TASK predicts that a Ge dopant on a N site (GeN) (next to 4 Ga) in tetragonal Al1 Ga2 N3 (I-4m2, No. 119) (1 in every 15 substituted) has a net spin magnetic moment per cell of 1 μ_B and a maximum spin magnetic moment on a single atom of 0.161 μ_B.
PBE gives a neutral N-site vacancy (VN) (next to 1 Mg and 3 Sn) in trigonal Mg1 N2 Sn1 (P3m1, No. 156) (-2% biaxial (0001) strain, 36-atom supercell, elemental reference states) an E_form of 1.5 eV.
PBE gives body-centered cubic K a Poisson's ratio (Voigt–Reuss–Hill average) of 0.322. As measured, K (Im-3m) has a Poisson's ratio of 0.35 (bcc, 298 K, annealed).
PBEsol gives an orthorhombic NiGe(010) slab (Pnma, No. 62) (3.4-Å-thick slab) an average nearest-neighbor distance ⟨d_NN⟩ of 2.349 Å, a distance between the top and bottom atomic planes of the slab of 2.595 Å and a minimum nearest-neighbour distance of 2.349 Å.